Compound; Symmetry; Case; Theory; Remark; Result
monoclinic ZrO2; P21/c; Si-Si pair (Si_Zr–Si_Zr), charge -1, spin 1/2, about C1 symmetry, nucleus: O with 1 Si at 1.81 Å and 3 Zr at 2.19 to 2.29 Å, 2.21 Å from the atom with the most spin; r²SCAN on HSE06 geometries; this charge is never the stable one; "oxygen-17 quadrupole coupling constant (QCC) -2.60 MHz; spin-up minus spin-down electron count in the atom's Voronoi cell 0.055 electrons"
α-GaN; -; vacancy-Be pair (V_N–Be_Ga), charge +1, spin 1/2, about C3v symmetry, nucleus: N with 4 Ga at 1.90 to 1.98 Å, 1.9 Å from the atom with the most spin, mean of 6 alike; DD-PBE0 on HSE06 geometries; this charge is never the stable one; "a_iso(¹⁴N) 4.23 MHz; nitrogen-14 anisotropic hyperfine parameter (A∥ − a)/2 1.29 MHz; quadrupolar coupling constant C_Q for nitrogen-14 0.61 MHz; spin-up minus spin-down electron count in the atom's Voronoi cell 0.025 electrons"
bare Ir(111); -; band of the symmetric C-H stretch of CH2 bonded to C and Ir (one mode per cell) at the reacting site after the step ZnEt* → Zn* + Et* (earlier: ZnEt2 dissociates at its bond to Et), 1.0 nm² cell; PBEsol; "such values missed their lab check in r2SCAN+rVV10; the product may have lower forms"; ν̃_harm 2934 cm⁻¹
conversion of Rh(acac)(CO) to RhH(acac)F(CO) by vapor-phase oxidative addition of HF; -; acac: acetylacetonate; transition-state theory with Eckart tunneling on PBE0-D3(BJ)//ωB97X-D3(BJ); "the same calculation in ωB97M-V missed its lab check on rates; may be far slower at low pressure"; "log10(k_∞/cm³ molecule⁻¹ s⁻¹) at 100 °C -15.4; log10(k_∞/cm³ molecule⁻¹ s⁻¹) at 200 °C -14.9; log10(k_∞/cm³ molecule⁻¹ s⁻¹) at 300 °C -14.6; log10(k_∞/cm³ molecule⁻¹ s⁻¹) at 400 °C -14.3"
a-Al2O3 on a-In3GaZn2O8; -; "Al atom (bonded to 4 O at 1.80 to 2.18 Å and 1 S at 2.33 Å; bonded to the added S; 1.5 Å into the amorphous Al2O3 from the interface) at an O vacancy with added S (charge 0; 0.4 Å into the amorphous Al2O3 from the interface) in a stack"; r²SCAN ΔSCF on HSE06 geometries; "atoms' shifts narrowly missed their lab check; one small model of the interface; includes a wider rearrangement of the stack; the frozen core made Al's shifts 12% off in test molecules"; Al 2p chemical shift relative to the same atom in the absence of the defect -0.08 eV
adsorbate-free β-Si3N4(0001); -; etch step Br2(g) → Br (on 1 N and 1 Si) + Br (on 1 Si) (Br2 breaking its Br-Br bond), 1.50 nm² cell; r²SCAN+rVV10; the surface is metastable, as it has a lower form; "HOMO level of the slab before the etch step (E_vac = 0) -6.21 eV; vacuum-aligned LUMO level of the starting slab -3.33 eV; change Δp in the outward component of the cell's electric dipole moment from the starting surface to the activated complex 0.28 e Å"
a-InGaZnO (In:Ga:Zn = 2:1:3); -; "O atom (bonded to 1 In, 2 Ga and 1 Zn; 3.56 Å from the defect) at an O vacancy (charge +2; the missing O was bonded to 1 In, 1 Ga and 2 Zn; nearest metals Zn at 2.1 Å, Zn at 2.3 Å, In at 2.4 Å, Ga at 2.4 Å and Zn at 3.3 Å)"; LAK on r²SCAN geometries; "such values missed their lab check; a learned potential made the glass"; ¹⁷O NMR quadrupolar coupling parameter C_Q 2.14 MHz
In2O3 in the amorphous state; -; O atom (bonded to 3 In at 2.09 to 2.15 Å), defect-free, quenched sample 7; r2SCAN; "such values missed their lab check; a learned potential made the glass"; "¹⁷O NMR quadrupolar coupling parameter C_Q 3.47 MHz; quadrupolar asymmetry 0.63"
Q³ α-cristobalite SiO2(101) surface (4.9 SiOH nm⁻²); -; band of the O-H stretch of weakly hydrogen-bonded OH bonded to Si (one mode per cell) at the reacting site after the step O-H* + SiMe3(NEt2) → O-SiMe2(NEt2)* + CH4, 1.6 nm² cell; PBEsol; "not checked against measurements; the product may have lower forms; rough, from few k-points"; in-plane IR intensity per cell (x + y) 440 km/mol
initially bare amorphous HfO2, then modified (O replaced by 2 Cl: 5.0 per nm²); -; recoil ejection of HfCl4 from the surface, kick along the outward normal to the group HfCl4 as a whole with ligands that it shared with its neighbours, which has 1 Hf-O, 1 Hf-Cl and 1 Cl-Hf bonds to the surface and whose Hf lies 1.94 Å below the highest atom, 1.19 nm² cell at 0 K; r²SCAN molecular dynamics; "not checked against measurements; a learned potential made the glass"; "outward translational energy of desorbed HfCl4 (estimated, 3.451 eV recoil) 0.96 eV; outward translational energy of desorbed HfCl4 (estimated, 5.752 eV recoil) 2.71 eV"
c-BN; -; Mg-Mg pair (Mg_B–Mg_B), charge -1, spin 1/2, about C2v symmetry, nucleus: B with 4 N at 1.46 to 1.60 Å, 1.46 Å from the atom with the most spin, mean of 2 alike; DD-PBE0 on HSE06 geometries; -; "isotropic hyperfine parameter a for ¹¹B -19.1 MHz; dipolar hyperfine coupling T of ¹¹B (A∥ = a_iso + 2T) 2.25 MHz; spin-up minus spin-down electron count in the atom's Voronoi cell -0.007 electrons"
WC; P-6m2; Cr_i diffusion; r2SCAN; -; "Q_B(Cr, TS) from Bader charge analysis 0.43 e; Cr magnetic moment at the saddle point 0.79 μ_B; saddle-point relaxation volume 14.0 Å^3; minimum Cr-C distance at the transition state 2.04 angstrom; minimum Cr-W distance at the transition state 2.18 angstrom"
NbSi2; P6222; interstitial B (B_i), under 1 bar each of B2H6 and H2, if no compound forms; r2SCAN; not checked against measurements; log10 of the equilibrium concentration of dissolved B in atoms per host atom at 100 °C -7.0
amorphous Ga-Zn oxide (Ga:Zn = 2:1); -; "Ga atom (bonded to 5 O; 2.48 Å from the defect) at an O vacancy holding two H (charge +2; as one H on metal and a hydroxyl; the missing O was bonded to 2 Ga and 1 Zn; nearest metals Zn at 1.7 Å, Ga at 1.8 Å, Ga at 3.1 Å, Ga at 3.3 Å and Ga at 3.3 Å)"; r2SCAN; "not checked against measurements; a learned potential made the glass; includes a lasting rearrangement of the glass; without the cell's charged background, about 0.2 eV higher per unit of positive charge; with the core hole its sign may differ"; "Ga 1s binding energy shift in the initial-state approximation, relative to the Ga mean in the pristine film 0.91 eV; initial-state Ga 1s core-level shift (CLS) from the same atom's binding energy in the pristine structure 0.46 eV"
clean TiN(100); -; "C atom (in C6H5CoO; bonded to H, 2 C and Co; one of 5 alike) of the adsorbed product of the step CoCp(CO)2 → Co(C5H5)(CO)* + CO*, coverage 0.86 per nm²"; PBEsol ΔSCF on r²SCAN+rVV10 geometries; "its lab check passed, but had no case like this; the product may have lower forms"; C 1s binding energy (referenced to the Fermi level, calibrated to one measured line) 284.65 eV
Al2O3 (amorphous) on In2O3(001) (bixbyite); -; "O atom (bonded to 1 Mg at 2.10 Å and 3 In at 2.10 to 2.23 Å; bonded to the added Mg; 2.4 Å into the bixbyite In2O3 from the interface) at Mg on In's site with added H (charge 0; 3.8 Å into the bixbyite In2O3 from the interface) in a stack"; HSE06; one small model of the interface; IAO partial charge on O in the ground state -0.94 e